First-principles data

Q: What does r2SCAN meta-GGA give for Ba2Pt3CuZn4 in P-4m2, tetragonal?
A: The interband part of Im ε(ω) at a photon energy of 0.5 eV is 54, the interband part of Im ε(ω) at a photon energy of 0.75 eV is 42, the interband part of Im ε(ω) at a photon energy of 1 eV is 35, the interband part of Im ε(ω) at a photon energy of 1.25 eV is 30, the interband part of Im ε(ω) at a photon energy of 1.5 eV is 25 and the interband part of Im ε(ω) at a photon energy of 2 eV is 14.

Q: What does r2SCAN meta-GGA give for SrZnSn in P63/mmc, hexagonal?
A: The interband part of Im ε(ω) at a photon energy of 0.5 eV is 3.2, the interband part of Im ε(ω) at a photon energy of 0.75 eV is 0.15, the interband part of Im ε(ω) at a photon energy of 1 eV is 0.59, the interband part of Im ε(ω) at a photon energy of 1.25 eV is 32, the interband part of Im ε(ω) at a photon energy of 1.5 eV is 21 and the interband part of Im ε(ω) at a photon energy of 2 eV is 29.

Task: estimate the r2SCAN meta-GGA result for Ni7ZnSb2As2 in I4/mmm, tetragonal.
Answer: interband part of Im ε(ω) at a photon energy of 3 eV 12 and interband part of Im ε(ω) at a photon energy of 5 eV 6.7

Task: estimate the r2SCAN meta-GGA result for Sc6Ru5As in Immm.
Answer: interband part of Im ε(ω) at a photon energy of 3 eV 16 and interband part of Im ε(ω) at a photon energy of 5 eV 13

Task: estimate the r2SCAN meta-GGA result for La2RhCu3 in Pmm2, orthorhombic.
Answer: interband part of Im ε(ω) at a photon energy of 0.5 eV 70, interband part of Im ε(ω) at a photon energy of 0.75 eV 46, interband part of Im ε(ω) at a photon energy of 1 eV 33, interband part of Im ε(ω) at a photon energy of 1.25 eV 27, interband part of Im ε(ω) at a photon energy of 1.5 eV 22 and interband part of Im ε(ω) at a photon energy of 2 eV 21

Task: estimate the r2SCAN meta-GGA result for La3CO2 in P-3m1.
Answer: interband part of Im ε(ω) at a photon energy of 0.5 eV 28, interband part of Im ε(ω) at a photon energy of 0.75 eV 11, interband part of Im ε(ω) at a photon energy of 1 eV 3.5, interband part of Im ε(ω) at a photon energy of 1.25 eV 3.2, interband part of Im ε(ω) at a photon energy of 1.5 eV 3.2 and interband part of Im ε(ω) at a photon energy of 2 eV 3.6

Task: estimate the r2SCAN meta-GGA result for Re2SbO6 in C2/c, monoclinic.
Answer: interband part of Im ε(ω) at a photon energy of 0.5 eV 13, interband part of Im ε(ω) at a photon energy of 0.75 eV 16, interband part of Im ε(ω) at a photon energy of 1 eV 12, interband part of Im ε(ω) at a photon energy of 1.25 eV 11, interband part of Im ε(ω) at a photon energy of 1.5 eV 11 and interband part of Im ε(ω) at a photon energy of 2 eV 4.8

Task: estimate the r2SCAN meta-GGA result for MgTi4InC2 in P-6m2, hexagonal.
Answer: interband part of Im ε(ω) at a photon energy of 0.5 eV 34, interband part of Im ε(ω) at a photon energy of 0.75 eV 35, interband part of Im ε(ω) at a photon energy of 1 eV 27, interband part of Im ε(ω) at a photon energy of 1.25 eV 23, interband part of Im ε(ω) at a photon energy of 1.5 eV 16 and interband part of Im ε(ω) at a photon energy of 2 eV 17